MoVC₂ (P3̄m1) | DFT (PBE) | density of states within about 0.2 eV of the Fermi energy: 0.730 states/eV per atom | mean Fermi velocity ⟨v_F⟩: 3.107 10⁵ m/s
InGaBN₃ (Imm2) | DFT (r2SCAN) | effective mass of electrons: 0.20 m₀